Calculated properties

MgMnCo2 [P4/mmm], -0.75% biaxial strain in the (001) plane
functional: hybrid DFT (HSE06)
remark: doubtful: it relaxed to a cell whose proportions differ from the given one's by over 8%
average DOS within approximately ±0.2 eV of the Fermi level: 0.403 states/eV per atom
spin polarisation near the Fermi level: -28.78 %
maximum site-projected spin moment: 4.110 μB
E_strained − E_unstrained: 0.470 meV/atom
average in-plane normal stress (+ tensile, − compressive): -0.841 GPa

Y2PtCuAl4 [#38], at the lattice parameters of Sc2PtCuAl4
functional: DFT (PBEsol)
average DOS within approximately ±0.2 eV of the Fermi level: 0.274 states/eV per atom

L12 ZrRh3, under biaxial strain of +1.2% in the (111) plane
functional: hybrid DFT (HSE06)
average DOS within approximately ±0.2 eV of the Fermi level: 0.569 states/eV per atom
average Fermi velocity: 6.135 10⁵ m/s
E_strained − E_unstrained: 6.413 meV/atom
average in-plane normal stress (+ tensile, − compressive): 5.584 GPa

TaNb3CN [Cm], on the lattice of TaMo3CN
functional: OFR2
average DOS within approximately ±0.2 eV of the Fermi level: 0.634 states/eV per atom

BaMgPd2Cd2 [P-3m1]
functional: DFT (LDA)
average DOS within approximately ±0.2 eV of the Fermi level: 0.437 states/eV per atom

Nb2V3Fe [R-3m], -3% biaxial strain in the (0001) plane
functional: MS1
average DOS within approximately ±0.2 eV of the Fermi level: 0.906 states/eV per atom
E_strained − E_unstrained: 21.16 meV/atom
average in-plane normal stress (+ tensile, − compressive): -8.107 GPa

TaNbWMo [#139], biaxially strained by -1.5% in the (001) plane, cell otherwise fixed
functional: hybrid DFT (HSE06)
average DOS within approximately ±0.2 eV of the Fermi level: 0.541 states/eV per atom
E_strained − E_unstrained: 13.42 meV/atom
average in-plane normal stress (+ tensile, − compressive): -9.294 GPa

Ca2Cu3Si [#166]
functional: MS2
average DOS within approximately ±0.2 eV of the Fermi level: 0.449 states/eV per atom

Zr2SSeTe2 [P3m1], -0.5% uniaxial strain along [11-20]
functional: r²SCAN+D3(BJ)
average DOS within approximately ±0.2 eV of the Fermi level: 0.135 states/eV per atom
E_strained − E_unstrained: 0.199 meV/atom
σ (uniaxial, tension positive): -0.426 GPa

TaVW4Mo2 [#115]
functional: DFT (r2SCAN)
average DOS within approximately ±0.2 eV of the Fermi level: 0.396 states/eV per atom

Ta2ZnC [R-3m]
functional: vdW-DF
average DOS within approximately ±0.2 eV of the Fermi level: 0.306 states/eV per atom
average Fermi velocity: 3.642 10⁵ m/s

ScCu2Al3 [#191]
functional: hybrid DFT (HSE06)
average DOS within approximately ±0.2 eV of the Fermi level: 0.232 states/eV per atom
polycrystalline shear modulus in the Voigt-Reuss-Hill approximation: 77.56 GPa
E_VRH: 186.6 GPa
C11: 195.4 GPa
C12: 46.42 GPa
C13: 59.35 GPa

Rb2PdCuF6 [#225], at the lattice parameters of Rb2PdAgF6
functional: DFT (LDA)
average DOS within approximately ±0.2 eV of the Fermi level: 0.401 states/eV per atom
maximum site-projected spin moment: 0.000 μB

α-Sr2VO4 [#139], under biaxial strain of +0.8% in the (100) plane
functional: DFT (r2SCAN)
average DOS within approximately ±0.2 eV of the Fermi level: 0.278 states/eV per atom
spin polarisation near the Fermi level: 97.59 %
maximum site-projected spin moment: 0.858 μB
E_strained − E_unstrained: 1.450 meV/atom
average in-plane normal stress (+ tensile, − compressive): 2.187 GPa

TaW3Ru2 [Cmmm], on the lattice of TaW3Ag2
functional: hybrid DFT (HSE06)
average DOS within approximately ±0.2 eV of the Fermi level: 0.858 states/eV per atom

Ti4ZnC2Sb [#187], at the lattice parameters of Ti4AuC2Sb
functional: LAK
average DOS within approximately ±0.2 eV of the Fermi level: 0.460 states/eV per atom

Mo3Ag [#65]
functional: vdW-DF-cx
average DOS within approximately ±0.2 eV of the Fermi level: 0.652 states/eV per atom
average Fermi velocity: 5.952 10⁵ m/s

CuAl2-type AgIn2, under biaxial strain of -3% in the (110) plane
functional: HISS
average DOS within approximately ±0.2 eV of the Fermi level: 0.285 states/eV per atom
average in-plane normal stress (+ tensile, − compressive): -2.565 GPa

V3Ge [#123]
functional: DFT (r2SCAN)
average DOS within approximately ±0.2 eV of the Fermi level: 0.974 states/eV per atom
average Fermi velocity: 2.302 10⁵ m/s
Drude plasma energy ħω_p averaged over directions: 3.865 eV
Drude ħω_p (ab-plane component): 3.688 eV
ħω_p,c: 4.196 eV
(ρλ)_avg over directions: 8.965 10⁻¹⁶ Ω m²

W3Ta [Ama2]
functional: HISS+SOC
remark: doubtful
average DOS within approximately ±0.2 eV of the Fermi level: 0.566 states/eV per atom

V2CSn MAX phase [#194]
functional: hybrid DFT (HSE06)
average DOS within approximately ±0.2 eV of the Fermi level: 0.442 states/eV per atom

YHfZr [P3m1]
functional: rev-vdW-DF2
average DOS within approximately ±0.2 eV of the Fermi level: 1.536 states/eV per atom
average Fermi velocity: 2.859 10⁵ m/s

Ti2IrAg [P4/mmm], on the lattice of Sc2IrAg
functional: DFT (PBEsol)
average DOS within approximately ±0.2 eV of the Fermi level: 1.150 states/eV per atom
average Fermi velocity: 2.465 10⁵ m/s

CSi3 [#166]
functional: r²SCAN+rVV10
average DOS within approximately ±0.2 eV of the Fermi level: 0.179 states/eV per atom